First-principles data

W24Mo3TcGeAs [P4mm] | r2SCAN | flatness of the equilibrium crystal shape: 5.51 | E_form (5 nm NP): 0.250 eV atom⁻¹
TlPt3O4 [Fm-3m] | the study of doping limits (r2SCAN, against HSE06's band edges) | p-type pinning level E_pin − E_VBM: -0.07 eV | n-type pinning energy below the CBM: 0.49 eV
CuInSnS4 thiospinel [Imma], (110) surface plane | r2SCAN (remark: may be polar) | E_surf: 0.51 J/m2
AgZrO3 [P-1] | r2SCAN | density ρ: 5.84 g cm⁻³ | formation energy ΔEcp relative to the most competing phases: 163 meV per atom | cohesive energy per atom: 5.55 eV atom⁻¹
KLiCuPO4 [P2_12_12] | HSE06 | calculated VBM–CBM gap: 4.20 eV
Sc2Al2C3 [R-3m], start: r²SCAN | G₀W₀@r2SCAN | lowest direct Eg^QP (G0W0 from r2SCAN): 1.21 eV | difference between the direct and fundamental band gaps (G0W0 from r2SCAN): 0.56 eV
Ag15CuCd8Ge8Se32 [P1] | HSEsol | calculated VBM–CBM gap: 0.79 eV
niobium(IV) oxide [P2_1/c] | HSE06 | calculated minimum vertical gap between the valence and conduction bands: 1.57 eV
Sr12Ga8Al6O32Te [I-4] | r2SCAN | modulus of elasticity in shear: 46 GPa | Young's modulus (Y): 118 GPa
Ni2Pt2H [R-3m] | r2SCAN | bulk modulus B0: 225 GPa
half-Heusler LiMgSb [F-43m], (111) surface plane | r2SCAN (remark: may be polar) | E_surf: 0.56 J/m2
WCo7 [P-6m2] | r2SCAN | volume: 11.1 Å³ per atom
CsRbBa3IrTa3O13 [Cmcm] | r2SCAN+rVV10 | formation energy from the elements: -2.85 eV atom⁻¹
Ga38AsN37 [P3] | r2SCAN | modulus of elasticity in shear: 110 GPa | Young's modulus (Y): 278 GPa
RbK3Lu3HfO7N [Pmc2_1] | r2SCAN+rVV10 | calculated VBM–CBM gap: 3.13 eV
Co4GeP3 [P21/m], (100) surface | r2SCAN (remark: on (100), next to Co and Ge) | r2SCAN energy of H2 fragments coadsorbed on neighboring sites: -0.68 eV
Co2RuAl3 [P-3m1], (11-20) surface plane, nonmagnetic calculation | r2SCAN | E_surf: 2.56 J/m2
LuHfN2 [I4_1/amd] | r2SCAN | modulus of elasticity in shear: 179 GPa | Young's modulus (Y): 429 GPa
HgSiI2 [Pmma], (100) surface | r2SCAN+rVV10 | VBM depth below vacuum: 5.49 eV
Tb4Y6Te15 [C2/m] | r2SCAN+D4 | volume: 35.0 Å³ per atom
BaCeO3 [Imma] | HSE06 | calculated VBM–CBM gap: 4.12 eV; vs experiment: BaCeO3 (Pnma): optical gap 3.1 eV (powder, onset of absorption edge, air-annealed, optical transmission)
TcSi22O44(SO4) [C2] | HSE06 | calculated VBM–CBM gap: 2.80 eV
CuAlSn2P4 [Pmn2_1] | r2SCAN+rVV10 | bulk modulus B0: 83 GPa
cristobalite-type boron arsenate | DD-r2SCANH with spin-orbit coupling | calculated VBM–CBM gap: 9.07 eV